Simulation summary

| compound | system | theory | remark | IR intensity per cell with the field normal to the surface [km/mol] |
|---|---|---|---|---|
| amorphous SiO2 with 4.1 OH per nm² | band of the bend of OH bonded to Si (the lower in wavenumber of 2 such; 4 modes per cell) at the reacting site before the step O-H* + SiMe3Cl → O-SiMe3* + HCl, 1.5 nm² cell | GGA-PBEsol | not checked against measurements; one small patch, and a learned potential made the glass | 72 |
| clean silicon (100) surface with p(2×2) dimer buckling | band of the C-H stretch of CH bonded to two C and Hf (5 modes per cell) at the reacting site after the step HfCp(NMe2)3 → Hf(C5H5)(NMe2)2* + NMe2*, 1.2 nm² supercell | GGA-PBEsol | not checked against measurements; the product may have lower forms | 6.0 |